DFT results

HSE gives Sn substituting for Mg (next to 1 Mg, 3 Ru and 12 Zn) in Mg3RuZn8 in P3m1 (1 in 9) a substitution energy E_sub of 1.06 eV.
r²SCAN predicts that Pd₂CuAl₃ in #164 has a D(E) averaged from about 0.2 eV below to about 0.2 eV above E_F of 0.204 states/eV per atom.
LDA predicts that Sn₇Ge₄Si in #156 has a D(E) averaged from about 0.4 eV below to about 0.4 eV above E_F of 0.097 states/eV per atom.
SOGGA gives the neutral As vacancy (site 4 of 5) in In₂Al₅P₂As₅ in #8 (42-atom cell) (remark: doubtful) a net spin magnetisation per cell of 0.496 μ_B and a maximum atom-resolved spin moment of 0.033 μ_B.
r²SCAN predicts that a (100)-oriented surface of TiRuSi in #62 (6.0 Å film) has a D(E) averaged from about 0.2 eV below to about 0.2 eV above E_F of 0.762 states/eV per atom.
HSE12 predicts that Sr at the Y position (6-fold site) in MgY₂O₄ in #74 (1 in 8) has a computed maximum gap around the Fermi energy of 3.943 eV, a computed energy of the lowest unoccupied state relative to the highest occupied state of 0.853 eV, a net spin magnetisation per cell of 1 μ_B and a maximum atom-resolved spin moment of 0.465 μ_B.
r²SCAN predicts that the neutral La vacancy (next to 16 Al) in La₂AuAl₇ in #99 (40-atom cell) has a D(E) averaged from about 0.4 eV below to about 0.4 eV above E_F of 0.301 states/eV per atom.
r2SCAN+SOC gives W at the Hf position in full-Heusler HfNi₂Sn in #225 (1 in 8) (remark: doubtful) a substitution energy E_sub of 2.71 eV.
r²SCAN gives Sn substituting for V in scheelite-type ScVO4 in I41/a (1 in 10) a net spin magnetisation per cell of 1 μ_B and a maximum atom-resolved spin moment of 0.087 μ_B.
MACE-MPA-0 (machine-learned potential) gives Cl substituting for S (next to 2 Cd and 2 Mg) in MgCd3S4 in P-4m2 (1 in 16) a substitution energy E_sub of -0.11 eV.
HSE12 predicts that BaGaTaO₅ in #15 has a computed VBM–CBM gap of 5.55 eV.
GGA-PBEsol predicts that neutral H at an interstitial site in Ru₅Si₃ in #193 (32-atom cell, Ru-rich) has a defect formation energy of -0.22 eV.
N12 gives a (001)-oriented surface of ScPd₄Au₅ in #2 (12.1 Å film) a computed VBM–CBM gap of 0.00 eV.
AM05 predicts that Sn at the Ga position (site 2 of 3) in Ca₂Au₃Ga₄Al in #21 (1 in 12) (remark: doubtful: it includes the strain energy of another functional's geometry) has a substitution energy E_sub of 0.28 eV.
LDA predicts that a (110)-oriented surface of BaCd in #221 (14.7 Å film) has a D(E) averaged from about 0.2 eV below to about 0.2 eV above E_F of 0.858 states/eV per atom.
LDA predicts that Se at the S position in Ag₂HgGeS₄ in #121 (1 in 16) (remark: doubtful: it includes the strain energy of another functional's geometry) has a substitution energy E_sub of 0.34 eV.